Simulation summary

| Formula | Space group | Case | Method | Remark | Result |
|---|---|---|---|---|---|
| D019 MoIr$_{3}$ | - | - | PBEsol + Boltzmann transport | the same calculation in r2SCAN missed its lab check | ρ$_{ph}$ along the a axis at 373 K 17.5 micro-ohm cm; phonon-limited electrical resistivity along c at 373 K 17.0 micro-ohm cm; orientationally averaged phonon-limited resistivity at 373 K 17.3 micro-ohm cm |
| tetragonal YAu$_{2}$ | I4/mmm | - | r2SCAN with spin–orbit coupling + Boltzmann transport | the same calculation in r2SCAN missed its lab check | ρ$_{ph}$ along the a axis at 373 K 17.4 micro-ohm cm; phonon-limited electrical resistivity along c at 373 K 13.5 micro-ohm cm; orientationally averaged phonon-limited resistivity at 373 K 15.9 micro-ohm cm |
| AlB2-type ScB$_{2}$ | P6/mmm | - | PBEsol + Boltzmann transport | the same calculation in r2SCAN missed its lab check | ρ$_{ph}$ along the a axis at 373 K 10.6 micro-ohm cm; phonon-limited electrical resistivity along c at 373 K 12.5 micro-ohm cm; orientationally averaged phonon-limited resistivity at 373 K 11.1 micro-ohm cm |
| orthorhombic ScGe$_{2}$ | Cmcm | - | r2SCAN + Boltzmann transport | this method missed its lab check | ρ$_{ph}$ along the a axis at 373 K 24.7 micro-ohm cm; ρ$_{ph}$ along the b axis at 373 K 40.8 micro-ohm cm; phonon-limited electrical resistivity along c at 373 K 17.2 micro-ohm cm; orientationally averaged phonon-limited resistivity at 373 K 24.4 micro-ohm cm |
| Cu2Sb | P4/nmm | - | r2SCAN with spin–orbit coupling + Boltzmann transport | the same calculation in r2SCAN missed its lab check | ρ$_{ph}$ along the a axis at 373 K 11.6 micro-ohm cm; phonon-limited electrical resistivity along c at 373 K 15.2 micro-ohm cm; orientationally averaged phonon-limited resistivity at 373 K 12.6 micro-ohm cm |
| LiIr | P-6m2 | - | r2SCAN + Boltzmann transport | this method missed its lab check | ρ$_{ph}$ along the a axis at 373 K 8.26 micro-ohm cm; phonon-limited electrical resistivity along c at 373 K 2170 micro-ohm cm; orientationally averaged phonon-limited resistivity at 373 K 12.4 micro-ohm cm |
| tetragonal Cu$_{2}$As | P4/nmm | - | PBEsol + Boltzmann transport | the same calculation in r2SCAN missed its lab check | ρ$_{ph}$ along the a axis at 373 K 15.1 micro-ohm cm; phonon-limited electrical resistivity along c at 373 K 19.4 micro-ohm cm; orientationally averaged phonon-limited resistivity at 373 K 16.3 micro-ohm cm |
| CaAg | Cmcm | - | RPBE + Boltzmann transport | the same calculation in r2SCAN missed its lab check | ρ$_{ph}$ along the a axis at 373 K 18.3 micro-ohm cm; ρ$_{ph}$ along the b axis at 373 K 14.8 micro-ohm cm; phonon-limited electrical resistivity along c at 373 K 8.70 micro-ohm cm; orientationally averaged phonon-limited resistivity at 373 K 12.6 micro-ohm cm |
| orthorhombic CuS$_{2}$ | Pnnm | - | r2SCAN + Boltzmann transport | this method missed its lab check | ρ$_{ph}$ along the a axis at 373 K 22.1 micro-ohm cm; ρ$_{ph}$ along the b axis at 373 K 33.4 micro-ohm cm; phonon-limited electrical resistivity along c at 373 K 31.4 micro-ohm cm; orientationally averaged phonon-limited resistivity at 373 K 28.0 micro-ohm cm |
| tetragonal Ti$_{2}$Rh | I4/mmm | - | RPBE + Boltzmann transport | the same calculation in r2SCAN missed its lab check | ρ$_{ph}$ along the a axis at 373 K 12.7 micro-ohm cm; phonon-limited electrical resistivity along c at 373 K 23.2 micro-ohm cm; orientationally averaged phonon-limited resistivity at 373 K 14.9 micro-ohm cm |
| C11b MoSi$_{2}$ | - | - | PBEsol + Boltzmann transport | the same calculation in r2SCAN missed its lab check | ρ$_{ph}$ along the a axis at 373 K 24.0 micro-ohm cm; phonon-limited electrical resistivity along c at 373 K 16.3 micro-ohm cm; orientationally averaged phonon-limited resistivity at 373 K 20.7 micro-ohm cm |
| C40 NbSi$_{2}$ | P6$_{2}$22 | - | r2SCAN with spin–orbit coupling + Boltzmann transport | the same calculation in r2SCAN missed its lab check | ρ$_{ph}$ along the a axis at 373 K 53.5 micro-ohm cm; phonon-limited electrical resistivity along c at 373 K 28.6 micro-ohm cm; orientationally averaged phonon-limited resistivity at 373 K 41.5 micro-ohm cm |
| D022 Al$_{3}$Ti | I4/mmm | D022 structure | RPBE + Boltzmann transport | the same calculation in r2SCAN missed its lab check | ρ$_{ph}$ along the a axis at 373 K 14.0 micro-ohm cm; phonon-limited electrical resistivity along c at 373 K 15.1 micro-ohm cm; orientationally averaged phonon-limited resistivity at 373 K 14.3 micro-ohm cm |
| tetragonal CaNi$_{2}$Si$_{2}$ | I4/mmm | - | RPBE + Boltzmann transport | the same calculation in r2SCAN missed its lab check | ρ$_{ph}$ along the a axis at 373 K 18.7 micro-ohm cm; phonon-limited electrical resistivity along c at 373 K 16.5 micro-ohm cm; orientationally averaged phonon-limited resistivity at 373 K 17.9 micro-ohm cm |
| tetragonal SrAg$_{2}$Si$_{2}$ | I4/mmm | - | RPBE + Boltzmann transport | the same calculation in r2SCAN missed its lab check | ρ$_{ph}$ along the a axis at 373 K 17.8 micro-ohm cm; phonon-limited electrical resistivity along c at 373 K 10.6 micro-ohm cm; orientationally averaged phonon-limited resistivity at 373 K 14.5 micro-ohm cm |
| orthorhombic Ru$_{2}$Si | Pnma | - | r2SCAN with spin–orbit coupling + Boltzmann transport | the same calculation in r2SCAN missed its lab check; the mean free path is too short for Boltzmann transport to be reliable | ρ$_{ph}$ along the a axis at 373 K 81.1 micro-ohm cm; ρ$_{ph}$ along the b axis at 373 K 34.8 micro-ohm cm; phonon-limited electrical resistivity along c at 373 K 72.1 micro-ohm cm; orientationally averaged phonon-limited resistivity at 373 K 54.6 micro-ohm cm |